DFT results

MgSnO2 (space group I4mm) by PBE+D3(BJ) → lowest optical phonon at the zone centre (negative if imaginary) 205.9 cm⁻¹, mean electronic relative permittivity 4.265, long-wavelength refractive index (mean over directions) 2.065, birefringence (extraordinary less ordinary index) -0.012
In2PN (space group R3m) by PBE → density 5.429 g/cm³, mean distance to the nearest neighbour 2.295 Å, lattice constant a 3.877 Å, lattice constant c 19.36 Å, mean distance from the N site to its 4 nearest neighbours 2.286 Å
Tl$_{2}$SiBrI$_{5}$ (space group I4mm, no. 107), on the lattice of Cs2SiBrI5 by PBEsol → mean distance to the nearest neighbour 2.788 Å, mean distance from the Tl site to its 12 nearest neighbours 4.001 Å
MnFe2Pd (space group P-6m2) by PBE (remark: doubtful) → density of states within about 0.2 eV of the Fermi level 1.236 states/eV per atom, mean Fermi velocity 2.634 10⁵ m/s, spin polarisation near the Fermi level -15.33 %, largest spin moment on one atom 2.064 μB, Drude plasma energy (mean over directions) 4.964 eV, Drude plasma energy (in the basal plane) 5.444 eV